Computed values

Si at the W Σ3 (112) symmetric tilt GB with [1-10] tilt axis (bcc), one solute atom per 0.74 nm²; RPBE (remark: the same calculation in r2SCAN missed its lab check); minimum segregation energy over all sites, relative to a substitutional site in bulk W (negative if bound) -0.36 eV